| compound | space group | theory | C44 [GPa] | C55 [GPa] | C66 [GPa] | C15 [GPa] | C25 [GPa] | C35 [GPa] |
|---|---|---|---|---|---|---|---|---|
| monoclinic PdGeTeS₂ | C2/m | r²SCAN+rVV10 | 21.2 | 2.5 | 8.4 | 1.6 | 0.4 | -2.3 |